First-principles data

formula	space group	theory	result
TlAgS	Pnma	optB86b-vdW	mass per unit volume 8.49 g/cm^3; energy relative to the most stable decomposition products 9 meV atom⁻¹
cubic YLuF6	Fm-3m	r²SCAN	mass per unit volume 3.92 g/cm^3; energy relative to the most stable decomposition products 94 meV atom⁻¹; E_coh per atom 6.06 eV per atom